Simulation summary

At the HSE06 on r2SCAN geometries level, an O atom (bonded to 3 In and 1 Ga; 3.66 Å from the defect) at an O vacancy (charge +2; the missing O was bonded to 4 In; nearest metals In at 2.2 Å, In at 2.4 Å, In at 2.6 Å, In at 2.7 Å and In at 3.5 Å) in amorphous In-Ga mixed oxide with a molar In-to-Ga ratio of 2:1 (remark: such values missed their lab check; a learned potential made the glass) shows a ¹⁷O NMR quadrupolar coupling parameter C_Q of 1.93 MHz. According to LAK on r2SCAN geometries, an O atom (bonded to 4 In; 2.75 Å from the defect) at an O vacancy holding two H (charge 0; as two H on metals; the missing O was bonded to 3 In and 1 Zn; nearest metals In at 2.2 Å, Zn at 2.2 Å, In at 2.3 Å, In at 2.5 Å and Ga at 3.2 Å) in amorphous multicomponent oxide with In, Ga and Zn cations in a mole ratio of 4:1:1 (remark: such values missed their lab check; a learned potential made the glass) has a ¹⁷O NMR quadrupolar coupling parameter C_Q of 2.67 MHz. At the r2SCAN meta-GGA level, an O atom (bonded to 1 Ga and 2 Zn at 1.83 to 1.94 Å) in amorphous Ga-Zn mixed oxide with a molar Ga-to-Zn ratio of 1:2 (quenched structure 6, no defects) (remark: such values missed their lab check; a learned potential made the glass) shows a ¹⁷O NMR quadrupolar coupling parameter C_Q of 4.53 MHz and a ηQ of 0.72. According to HSE06 on r2SCAN geometries, an O atom (bonded to 2 Ga and 1 Zn; 3.75 Å from the defect) at an O vacancy holding one H (charge +1; as H on metal; the missing O was bonded to 1 In and 2 Ga; nearest metals Ga at 2.0 Å, In at 2.1 Å, Ga at 2.2 Å, Ga at 3.1 Å and In at 3.6 Å) in amorphous multicomponent oxide with In, Ga and Zn cations in a mole ratio of 1:4:1 (remark: such values missed their lab check; a learned potential made the glass) has a ¹⁷O NMR quadrupolar coupling parameter C_Q of 6.11 MHz. According to LAK on r2SCAN geometries, an O atom (bonded to 3 Ga; 2.88 Å from the defect) at an O vacancy with one H 4.0 Å away (charge +1; as H on metal; the missing O was bonded to 3 Ga; the metals nearest to the vacant site are Ga at 1.7 Å, Ga at 2.1 Å, Ga at 2.4 Å, Ga at 3.0 Å and Ga at 3.4 Å) in amorphous Ga-Zn mixed oxide with a molar Ga-to-Zn ratio of 5:1 (remark: such values missed their lab check; a learned potential made the glass; includes a lasting rearrangement of the glass) has a ¹⁷O NMR quadrupolar coupling parameter C_Q of 5.21 MHz. According to r2SCAN meta-GGA, an O atom (bonded to 3 Ga; 2.87 Å from the defect) at interstitial H (charge -1; as H on metal; nearest metals Ga at 1.5 Å, Ga at 2.4 Å, Ga at 2.8 Å, Ga at 3.1 Å and Ga at 3.3 Å) in amorphous multicomponent oxide with In, Ga and Zn cations in a mole ratio of 2:3:1 (remark: such values missed their lab check; a learned potential made the glass; usually not the lowest form at this charge; includes a lasting rearrangement of the glass) has a ¹⁷O NMR quadrupolar coupling parameter C_Q of 5.71 MHz and a ηQ of 0.23. At the HSE06 on r2SCAN geometries level, an O atom (bonded to 3 In and 1 Zn; 3.20 Å from the defect) at an O vacancy with one H 4.4 Å away (charge -1; as H on metal; the missing O was bonded to 2 In and 2 Zn; the metals nearest to the vacant site are In at 1.8 Å, In at 2.0 Å, Zn at 2.2 Å, Zn at 3.2 Å and In at 3.5 Å) in amorphous In-Zn mixed oxide with a molar In-to-Zn ratio of 2:1 (remark: such values missed their lab check; a learned potential made the glass; the structure isn't a minimum in HSE06; it may ionize in a larger cell; metals trap two of the electrons, and in HSE06 such forms are almost never as stable as charge +1) shows a ¹⁷O NMR quadrupolar coupling parameter C_Q of 3.21 MHz. At the LAK on r2SCAN geometries level, an O atom (neighbours Zn at 1.95 Å (which has 4 O), In at 2.18 Å (5 O), In at 2.20 Å (4 O), In at 2.20 Å (5 O); 2.47 Å from the defect) at interstitial H (charge -1; as H on metal; nearest metals In at 1.9 Å, In at 2.0 Å, Zn at 2.5 Å, In at 3.0 Å and In at 3.6 Å) in amorphous multicomponent oxide with In, Ga and Zn cations in a mole ratio of 10:1:1 (remark: such values missed their lab check; a learned potential made the glass; usually not the lowest form at this charge) shows a ¹⁷O NMR quadrupolar coupling parameter C_Q of -0.89 MHz and a ηQ of 0.89. According to r2SCAN meta-GGA, an O atom (bonded to 4 Zn; 3.79 Å from the defect) at interstitial H (charge -1; as a hydroxyl; nearest metals Zn at 2.2 Å, Zn at 2.4 Å, Zn at 2.4 Å, Zn at 2.4 Å and Zn at 2.8 Å) in amorphous Ga-Zn mixed oxide with a molar Ga-to-Zn ratio of 1:5 (remark: such values missed their lab check; a learned potential made the glass; it may ionize in a larger cell; metals trap two of the electrons, and in HSE06 such forms are almost never as stable as charge +1; includes a lasting rearrangement of the glass) has a ¹⁷O NMR quadrupolar coupling parameter C_Q of -1.65 MHz and a ηQ of 0.42. At the r2SCAN meta-GGA level, an O atom (bonded to 3 In and 1 Zn at 2.11 to 2.31 Å) in amorphous In-Zn mixed oxide with a molar In-to-Zn ratio of 5:1 (quenched structure 5, no defects) (remark: such values missed their lab check; a learned potential made the glass) shows a ¹⁷O NMR quadrupolar coupling parameter C_Q of 3.27 MHz and a ηQ of 0.43. At the HSE06 on r2SCAN geometries level, an O atom (bonded to 1 In and 3 Zn at 1.96 to 2.17 Å) in amorphous In-Ga-Zn oxide (In:Ga:Zn = 1:1:4) (defect-free, quenched sample 6) (remark: such values missed their lab check; a learned potential made the glass; the sign means little, as η is near 1) shows a ¹⁷O NMR quadrupolar coupling parameter C_Q of -2.56 MHz. According to HSE06 on r2SCAN geometries, an O atom (bonded to 4 Zn at 1.91 to 2.03 Å) in amorphous Ga-Zn oxide (Ga:Zn = 1:1) (defect-free, quenched sample 4) (remark: such values missed their lab check; a learned potential made the glass; the sign means little, as η is near 1) has a ¹⁷O NMR quadrupolar coupling parameter C_Q of -2.52 MHz. At the LAK on r2SCAN geometries level, an O atom (bonded to 3 Ga; 2.47 Å from the defect) at an O vacancy holding one H (charge +1; as H on metal; the missing O was bonded to 3 Ga; nearest metals Ga at 1.6 Å, Ga at 2.2 Å, Ga at 2.7 Å, Zn at 3.2 Å and Ga at 3.5 Å) in amorphous Ga-Zn mixed oxide with a molar Ga-to-Zn ratio of 2:1 (remark: such values missed their lab check; a learned potential made the glass) shows a ¹⁷O NMR quadrupolar coupling parameter C_Q of 4.87 MHz. At the HSE06 on r2SCAN geometries level, an O atom (bonded to 2 Ga and 1 Zn; 3.29 Å from the defect) at an O vacancy holding one H (charge +1; as H on metal; the missing O was bonded to 2 In, 1 Ga and 1 Zn; nearest metals Ga at 1.8 Å, Zn at 2.1 Å, In at 2.2 Å, In at 2.5 Å and In at 3.4 Å) in amorphous In-Ga-Zn oxide (In:Ga:Zn = 3:2:1) (remark: such values missed their lab check; a learned potential made the glass) shows a ¹⁷O NMR quadrupolar coupling parameter C_Q of 5.78 MHz. According to r2SCAN meta-GGA, an O atom (bonded to 2 In, 1 Ga and 1 Zn; 3.52 Å from the defect) at interstitial H (charge -1; as H on metal; nearest metals Ga at 1.6 Å, Ga at 1.9 Å, Zn at 3.1 Å, In at 3.1 Å and Ga at 3.4 Å) in amorphous multicomponent oxide with In, Ga and Zn cations in a mole ratio of 2:1:2 (remark: such values missed their lab check; a learned potential made the glass; usually not the lowest form at this charge; includes a lasting rearrangement of the glass) has a ¹⁷O NMR quadrupolar coupling parameter C_Q of 2.54 MHz and a ηQ of 0.88. According to HSE06 on r2SCAN geometries, an O atom (bonded to 1 In and 2 Ga; 2.80 Å from the defect) at an O vacancy (charge +2; the missing O was bonded to 1 In and 2 Ga; nearest metals Ga at 1.8 Å, In at 2.1 Å, Ga at 2.6 Å, Ga at 3.2 Å and In at 3.3 Å) in amorphous In-Ga mixed oxide with a molar In-to-Ga ratio of 1:2 (remark: such values missed their lab check; a learned potential made the glass; includes a lasting rearrangement of the glass) has a ¹⁷O NMR quadrupolar coupling parameter C_Q of 5.63 MHz. At the HSE06 on r2SCAN geometries level, an O atom (bonded to 3 In and 1 Zn at 2.08 to 2.24 Å) in amorphous multicomponent oxide with In, Ga and Zn cations in a mole ratio of 1:3:6 (quenched structure 7, no defects) (remark: such values missed their lab check; a learned potential made the glass) shows a ¹⁷O NMR quadrupolar coupling parameter C_Q of -3.22 MHz. At the r2SCAN meta-GGA level, an O atom (bonded to 4 Zn; 3.63 Å from the defect) at interstitial H (charge +1; as a hydroxyl; nearest metals Zn at 2.3 Å, Zn at 2.4 Å, Zn at 2.5 Å, Zn at 2.6 Å and Zn at 3.1 Å) in amorphous In-Zn oxide (In:Zn = 1:5) (remark: such values missed their lab check; a learned potential made the glass) shows a ¹⁷O NMR quadrupolar coupling parameter C_Q of -2.08 MHz and a ηQ of 0.41. According to HSE06 on r2SCAN geometries, an O atom (neighbours Ga at 1.85 Å (which has 4 O), Zn at 2.10 Å (4 O), Zn at 2.11 Å (4 O), In at 2.48 Å (6 O); 1.64 Å from the defect) at an O vacancy (charge +2; the missing O was bonded to 1 In, 1 Ga and 2 Zn; nearest metals Zn at 1.9 Å, Zn at 2.2 Å, Ga at 2.4 Å, In at 2.6 Å and Zn at 3.1 Å) in amorphous multicomponent oxide with In, Ga and Zn cations in a mole ratio of 5:1:6 (remark: such values missed their lab check; a learned potential made the glass) has a ¹⁷O NMR quadrupolar coupling parameter C_Q of -3.04 MHz and a ηQ of 0.77. At the r2SCAN meta-GGA level, an O atom (bonded to 1 In and 2 Ga; 3.16 Å from the defect) at an O vacancy holding one H (charge -1; as H on metal; the missing O was bonded to 3 In and 1 Ga; nearest metals In at 1.6 Å, Ga at 1.7 Å, In at 2.4 Å, In at 2.4 Å and Ga at 3.6 Å) in amorphous In-Ga oxide (In:Ga = 1:1) (remark: such values missed their lab check; a learned potential made the glass; metals trap two of the electrons, and in HSE06 such forms are almost never as stable as charge +1) shows a ¹⁷O NMR quadrupolar coupling parameter C_Q of 5.88 MHz and a ηQ of 0.20. According to r2SCAN meta-GGA, an O atom (bonded to 2 In, 1 Ga and 1 Zn at 1.92 to 2.21 Å) in amorphous In-Ga-Zn oxide (In:Ga:Zn = 3:1:1) (defect-free, quenched sample 6) (remark: such values missed their lab check; a learned potential made the glass) has a ¹⁷O NMR quadrupolar coupling parameter C_Q of 1.75 MHz and a ηQ of 0.67. According to HSE06 on r2SCAN geometries, an O atom (bonded to 3 Ga; 2.81 Å from the defect) at an O vacancy (charge +2; the missing O was bonded to 3 Ga; nearest metals Ga at 1.8 Å, Ga at 2.0 Å, Ga at 2.3 Å, Ga at 2.5 Å and Ga at 3.2 Å) in amorphous In-Ga oxide (In:Ga = 1:5) (remark: such values missed their lab check; a learned potential made the glass; includes a lasting rearrangement of the glass) has a ¹⁷O NMR quadrupolar coupling parameter C_Q of 6.54 MHz. According to r2SCAN meta-GGA, an O atom (bonded to 1 Ga and 2 Zn at 1.82 to 1.93 Å) (the higher in coupling of 2 such) in amorphous multicomponent oxide with In, Ga and Zn cations in a mole ratio of 1:2:1 (quenched structure 6, no defects) (remark: such values missed their lab check; a learned potential made the glass) has a ¹⁷O NMR quadrupolar coupling parameter C_Q of 5.80 MHz and a ηQ of 0.28. At the r2SCAN meta-GGA level, an O atom (bonded to 1 Ga and 3 Zn; 3.10 Å from the defect) at interstitial H (charge -1; as a hydroxyl; nearest metals Zn at 2.5 Å, Zn at 2.5 Å, Zn at 2.7 Å, Ga at 2.8 Å and In at 3.1 Å) in amorphous multicomponent oxide with In, Ga and Zn cations in a mole ratio of 1:1:2 (remark: such values missed their lab check; a learned potential made the glass; it may ionize in a larger cell; metals trap two of the electrons, and in HSE06 such forms are almost never as stable as charge +1; includes a lasting rearrangement of the glass) shows a ¹⁷O NMR quadrupolar coupling parameter C_Q of -3.46 MHz and a ηQ of 0.80.